Q: What does r2SCAN+rVV10 on r2SCAN geometries give for an extra Pd atom in hydrogenated amorphous silicon carbonitride (SiCN:H) with 39% H (Fermi level at mid-gap) (remark: not checked against measurements; the glass is a bond-switching model)?
A: The ground-state charge state is 0.00 e.

Q: What does r2SCAN+rVV10 on r2SCAN geometries give for an Ir atom inserted into amorphous Si2N2O (Fermi level at mid-gap) (remark: not checked against measurements; a learned potential made the glass; no lower charge was tried; the guest binds to a flaw of the glass in some cells)?
A: The ground-state charge state is -1 e.

Task: estimate the DFT (r2SCAN) result for an Cd atom inserted into amorphous Si3N4 (Fermi level at mid-gap) (remark: not checked against measurements; a learned potential made the glass; no lower charge was tried; the guest binds to a flaw of the glass in some cells).
Answer: ground-state charge state 0.00 e

Task: estimate the HSE06 on r2SCAN geometries result for Ca on Al's site at the threading mixed (a+c) dislocation in AlN in P63mc (Burgers vector 1/3⟨11-23⟩, line along [0001], glide plane (1-100), lowest core structure found, one defect per 10.0 Å of line) (remark: not checked against measurements).
Answer: lowest-formation-energy charge state in the dislocation core, E_F at midgap -1 e, thermodynamically stable defect charge state in bulk, midgap Fermi level -1 e, charge transition level ε(+1/0) at the dislocation core, relative to the bulk VBM 1.63 eV, charge transition level ε(0/-1) at the dislocation core, relative to the bulk VBM 1.84 eV, ε(+1/0) − E_VBM in the bulk 0.37 eV and ε(0/-1) − E_VBM in the bulk 0.99 eV

Task: estimate the HSE06 on r2SCAN geometries result for substitutional Mg on the Al site at the As-core 30° Shockley partial in AlAs in F-43m (Burgers vector 1/6⟨112⟩, line along ⟨110⟩, glide plane (111), core structure: glide set, with its core atoms paired along the line, one defect per 16.1 Å of line) (remark: not checked against measurements).
Answer: lowest-formation-energy charge state in the dislocation core, E_F at midgap -1 e and thermodynamically stable defect charge state in bulk, midgap Fermi level -1 e

Q: What does HSE06 on r2SCAN geometries give for Ta substituting for Si at the vacancy-type Frank partial dislocation in Si in Fd-3m (Burgers vector 1/3⟨111⟩, line along ⟨110⟩, fault plane (111), core structure: 5/7 ring, with every atom fourfold, one defect per 15.4 Å of line) (remark: not checked against measurements)?
A: The lowest-formation-energy charge state in the dislocation core, E_F at midgap is 0.00 e, the thermodynamically stable defect charge state in bulk, midgap Fermi level is 0.00 e, the charge transition level ε(+1/0) at the dislocation core, relative to the bulk VBM is 0.43 eV, the charge transition level ε(0/-1) at the dislocation core, relative to the bulk VBM is 0.83 eV, the ε(+1/0) − E_VBM in the bulk is 0.36 eV and the ε(0/-1) − E_VBM in the bulk is 0.81 eV.

Task: estimate the HSE06 on r2SCAN geometries result for substitutional Bi on the As site at the As-core 30° Shockley partial in GaAs in F-43m (Burgers vector 1/6⟨112⟩, line along ⟨110⟩, glide plane (111), core structure: glide set, with its core atoms paired along the line, one defect per 16.0 Å of line) (remark: not checked against measurements).
Answer: lowest-formation-energy charge state in the dislocation core, E_F at midgap 0.00 e, thermodynamically stable defect charge state in bulk, midgap Fermi level 0.00 e and charge transition level ε(0/-2) at the dislocation core, relative to the bulk VBM 0.88 eV

Task: estimate the HSE06 on r2SCAN geometries result for interstitial lithium at an undissociated basal-plane screw dislocation in GaN in P63mc (Burgers vector 1/3⟨11-20⟩, line along ⟨11-20⟩, core structure: shuffle set, in the middle of a six-membered ring, one defect per 12.7 Å of line) (remark: not checked against measurements).
Answer: lowest-formation-energy charge state in the dislocation core, E_F at midgap 1 e, thermodynamically stable defect charge state in bulk, midgap Fermi level 1 e, charge transition level ε(+1/0) at the dislocation core, relative to the bulk VBM 2.28 eV and charge transition level ε(0/-1) at the dislocation core, relative to the bulk VBM 2.39 eV